DFT results

Al₃MnY₃Si₂ (101̄0) surface [P6̄2m], 5.9 Å film by r²SCAN (remark: not the ground state) → D(E) averaged from about 0.2 eV below to about 0.2 eV above EF 0.447 states/eV per atom, spin polarisation in the vicinity of the Fermi level -40.00 %, maximum local spin moment 3.242 Bohr magnetons
ZrYGe (100) surface [P4/nmm], 16.5 Å film by PBEsol → D(E) averaged from about 0.2 eV below to about 0.2 eV above EF 1.056 states/eV per atom